Calculated properties

## Ca3VN3 [Cmcm]
DFT (PBEsol) results
ΔE_f: -1.15 eV/atom

## Hf3Zr3CoSb2 [P-62m], neutral missing Zr atom, 27-atom supercell, referenced to the pure elements
hybrid DFT (HSE06) results
remark: doubtful: it includes the strain energy of another functional's geometry
ΔE_f: 3.22 eV

## Ba2Ir2BGe2 [C2/m]
DFT (PBEsol) results
remark: without LO-TO splitting
ω_max(Γ): 868 cm^-1

## MgAg2SnTe3Se [Cm]
hybrid DFT (HSE06) results
ΔE_f: -0.47 eV/atom